Computed values

[a dielectric-dependent hybrid + spin-orbit coupling] β-Al0.5Ga1.5O3–β-AlGaO3 heterointerface on a (−201) β-Ga2O3 substrate (remark: this method failed a lab check: barrier for holes): valence band lineup (β-Al0.5Ga1.5O3 measured from β-AlGaO3) = 0.153 eV
[r2SCAN+rVV10 with HSE06 band edges] Fd-3m LaMg2 (100) deposited on I4/mmm Ca4As2O (001) (remark: this method failed a lab check: a barrier's change between two metals on one substrate): Φ_Bn = 0.58 eV, Φ_Bp = 1.28 eV
[r2SCAN+rVV10] Cu (001)/YB6 (111) stack: work of separation W_sep = 2.43 J m-2, metal–substrate work of adhesion W_a (not exceeding 2σ_metal) = 2.43 J m-2, contact angle = 78 deg, interfacial distance = 1.53 Å
[r2SCAN] GaAs on Ge(110) with S incorporated on Ge sites at the interface, 1.46×10¹⁴ cm⁻² (remark: another sort of site lies lower): solute segregation energy ΔE_seg referenced to a bulk-like site in Ge = -0.49 eV, shift in band alignment of GaAs with respect to germanium = 0.40 eV